* ReMoS₂Te₂ in No. 156: rVV10 formation energy -0.3 eV/atom